When electrons as charge carriers in rhombohedral Cs₃(B₁₂H₁₂)Cl (R-3m, No. 166) is calculated with r²SCAN + spin-orbit coupling, the highest power factor over relaxation time (300 K) is 4.7 ×10¹⁰ W/(m K² s), the highest power factor over relaxation time (600 K) is 17 ×10¹⁰ W/(m K² s) and the highest power factor over relaxation time (900 K) is 32 ×10¹⁰ W/(m K² s).
We ran DFT-r2SCAN on rhombohedral Mg₂InVO₆ (R3, No. 146) and found that its elastic constant (C15) is -7.4 GPa.